Computed values

[r2SCAN+rVV10] amorphous HfO2-ZrO2-Ta2O5-SiO2 (24.9 mol% ZrO2, 8.1 mol% Ta2O5 and 5.4 mol% SiO2, balance HfO2) (remark: a learned potential made the glass): constant-volume specific heat (harmonic approximation, 100 K) = 0.128 J/g·K, constant-volume specific heat (harmonic approximation, 150 K) = 0.192 J/g·K, constant-volume specific heat (harmonic approximation, 200 K) = 0.243 J/g·K, constant-volume specific heat (harmonic approximation, 250 K) = 0.281 J/g·K, constant-volume specific heat (harmonic approximation, 300 K) = 0.309 J/g·K, constant-volume specific heat (harmonic approximation, 400 K) = 0.346 J/g·K
[r2SCAN+rVV10] amorphous Si0.67B0.33O1.38N0.3 (remark: a learned potential made the glass): constant-volume specific heat (harmonic approximation, 100 K) = 0.259 J/g·K, constant-volume specific heat (harmonic approximation, 150 K) = 0.412 J/g·K, constant-volume specific heat (harmonic approximation, 200 K) = 0.546 J/g·K, constant-volume specific heat (harmonic approximation, 250 K) = 0.663 J/g·K, constant-volume specific heat (harmonic approximation, 300 K) = 0.764 J/g·K, constant-volume specific heat (harmonic approximation, 400 K) = 0.922 J/g·K
[r2SCAN+rVV10] amorphous B56Ca38Al6 oxide (remark: a learned potential made the glass): constant-volume specific heat (harmonic approximation, 100 K) = 0.319 J/g·K, constant-volume specific heat (harmonic approximation, 150 K) = 0.482 J/g·K, constant-volume specific heat (harmonic approximation, 200 K) = 0.610 J/g·K, constant-volume specific heat (harmonic approximation, 250 K) = 0.715 J/g·K, constant-volume specific heat (harmonic approximation, 300 K) = 0.803 J/g·K, constant-volume specific heat (harmonic approximation, 400 K) = 0.936 J/g·K
[r2SCAN+rVV10] amorphous Ta2O5-PbO-Al2O3 (44.3 mol% Ta2O5 and 8.4 mol% Al2O3, balance PbO) (remark: a learned potential made the glass): constant-volume specific heat (harmonic approximation, 500 K) = 0.320 J/g·K, constant-volume specific heat (harmonic approximation, 600 K) = 0.330 J/g·K
[r2SCAN+rVV10] amorphous Si0.75Y0.25O0.94N0.62 (remark: a learned potential made the glass): constant-volume specific heat (harmonic approximation, 100 K) = 0.202 J/g·K, constant-volume specific heat (harmonic approximation, 150 K) = 0.325 J/g·K, constant-volume specific heat (harmonic approximation, 200 K) = 0.430 J/g·K, constant-volume specific heat (harmonic approximation, 250 K) = 0.518 J/g·K, constant-volume specific heat (harmonic approximation, 300 K) = 0.590 J/g·K, constant-volume specific heat (harmonic approximation, 400 K) = 0.697 J/g·K
[r2SCAN+rVV10] amorphous Hf91Sc9 oxynitride with 29% N (remark: a learned potential made the glass): constant-volume specific heat (harmonic approximation, 500 K) = 0.312 J/g·K, constant-volume specific heat (harmonic approximation, 600 K) = 0.323 J/g·K
[r2SCAN+rVV10] amorphous Sb26Ge12S49Se13 (remark: a learned potential made the glass): constant-volume specific heat (harmonic approximation, 500 K) = 0.364 J/g·K, constant-volume specific heat (harmonic approximation, 600 K) = 0.368 J/g·K
[r2SCAN+rVV10] amorphous Zn50In39Sn11 oxide (remark: a learned potential made the glass): constant-volume specific heat (harmonic approximation, 100 K) = 0.193 J/g·K, constant-volume specific heat (harmonic approximation, 150 K) = 0.275 J/g·K, constant-volume specific heat (harmonic approximation, 200 K) = 0.337 J/g·K, constant-volume specific heat (harmonic approximation, 250 K) = 0.381 J/g·K, constant-volume specific heat (harmonic approximation, 300 K) = 0.412 J/g·K, constant-volume specific heat (harmonic approximation, 400 K) = 0.451 J/g·K
[r2SCAN+rVV10] amorphous Si89B6Al5 oxynitride with 45% N (remark: a learned potential made the glass): constant-volume specific heat (harmonic approximation, 100 K) = 0.206 J/g·K, constant-volume specific heat (harmonic approximation, 150 K) = 0.359 J/g·K, constant-volume specific heat (harmonic approximation, 200 K) = 0.496 J/g·K, constant-volume specific heat (harmonic approximation, 250 K) = 0.615 J/g·K, constant-volume specific heat (harmonic approximation, 300 K) = 0.717 J/g·K, constant-volume specific heat (harmonic approximation, 400 K) = 0.871 J/g·K
[r2SCAN+rVV10] amorphous As0.3Se0.7 (remark: a learned potential made the glass): constant-volume specific heat (harmonic approximation, 500 K) = 0.315 J/g·K, constant-volume specific heat (harmonic approximation, 600 K) = 0.317 J/g·K
[r2SCAN+rVV10] amorphous In40Sn29Ge19Zn12 oxide (remark: a learned potential made the glass): constant-volume specific heat (harmonic approximation, 100 K) = 0.175 J/g·K, constant-volume specific heat (harmonic approximation, 150 K) = 0.254 J/g·K, constant-volume specific heat (harmonic approximation, 200 K) = 0.316 J/g·K, constant-volume specific heat (harmonic approximation, 250 K) = 0.362 J/g·K, constant-volume specific heat (harmonic approximation, 300 K) = 0.395 J/g·K, constant-volume specific heat (harmonic approximation, 400 K) = 0.439 J/g·K
[r2SCAN+rVV10] amorphous Al0.52Hf0.32Si0.16O1.49N0.17 (remark: a learned potential made the glass): constant-volume specific heat (harmonic approximation, 100 K) = 0.151 J/g·K, constant-volume specific heat (harmonic approximation, 150 K) = 0.243 J/g·K, constant-volume specific heat (harmonic approximation, 200 K) = 0.323 J/g·K, constant-volume specific heat (harmonic approximation, 250 K) = 0.387 J/g·K, constant-volume specific heat (harmonic approximation, 300 K) = 0.437 J/g·K, constant-volume specific heat (harmonic approximation, 400 K) = 0.506 J/g·K
[r2SCAN+rVV10] amorphous Si0.95Al0.05O0.79N0.79 (remark: a learned potential made the glass): constant-volume specific heat (harmonic approximation, 500 K) = 0.965 J/g·K, constant-volume specific heat (harmonic approximation, 600 K) = 1.03 J/g·K
[r2SCAN+rVV10] amorphous Ge0.46Te0.54O2 (remark: a learned potential made the glass): constant-volume specific heat (harmonic approximation, 500 K) = 0.491 J/g·K, constant-volume specific heat (harmonic approximation, 600 K) = 0.509 J/g·K
[r2SCAN+rVV10] amorphous Si84Zr16 oxynitride with 79% N (remark: a learned potential made the glass): constant-volume specific heat (harmonic approximation, 500 K) = 0.812 J/g·K, constant-volume specific heat (harmonic approximation, 600 K) = 0.867 J/g·K
[r2SCAN+rVV10] amorphous Al0.56Si0.26Hf0.18O0.69N0.69 (remark: a learned potential made the glass): constant-volume specific heat (harmonic approximation, 500 K) = 0.649 J/g·K, constant-volume specific heat (harmonic approximation, 600 K) = 0.685 J/g·K